First-principles data

Crystal; Space group; Case; Theory; Result
GaSe; -; neutral Ga vacancy in a sheet, supercell size: 36 atoms, chemical potential limit: Ga-rich; PET-OMat-S (machine-learned potential); defect formation energy 2.26 eV
Cu4AgCa2As3; P-4m2, tetragonal; neutral As vacancy (4-fold site), 30-atom host supercell; r2SCAN+D4; electronic DOS in a window of about ±0.4 eV centered on the Fermi energy 0.296 states/eV per atom